Simulation summary

## NiAl(110) with 1.1 Br per square nanometre adsorbed on its terrace, etch step *Al + *Br → AlBr(g) (the Al is an adatom, and takes Br from the terrace), 0.92 nm² cell
r²SCAN+rVV10 results
zero-point vibrational energy correction to the activation barrier: 0.00 eV
ZPVE correction to the reaction energy to the isolated products: -0.03 eV

## the gas-phase reaction CH3CHCHC(CH3)O → CH3C(O)CHCHCH2 + H
ωB97M-V//PBE0-D3(BJ) results
remark: not checked against measurements
enthalpy of reaction at 298 K: 352.6 kJ mol⁻¹

## nickel (Ni) (Fm-3m, No. 225), Au impurity on the (111) surface, unreconstructed, with the B step (close-packed, with a triangular microfacet), on the vicinal (332) surface with terraces 11.3 Å wide, one Au per 7.3 Å of step, with Au as an adatom on the terrace, in an fcc hollow
RPBE on rescaled PBEsol geometries results
magnetic moment on the Au atom: 0.1 μ_B

## aluminum nitride (AlN) (P6<sub>3</sub>mc, No. 186), ordered alloy with Sc substituting for 1 of 2 Al atoms, wurtzite structure, neutral AlScN2 cell of symmetry P3m1, Sc fills whole (0001) planes, in tension along [0001], other stresses relaxed
r2SCAN results
lateral strain normal to both the tensile axis and [2-1-10] at 15% elongation: -3.2 %
lateral strain normal to both the tensile axis and [2-1-10] at 17.5% elongation: -3.3 %
lateral strain normal to both the tensile axis and [2-1-10] at 20% elongation: -3.4 %
lateral strain normal to both the tensile axis and [2-1-10] at 22.5% elongation: -3.3 %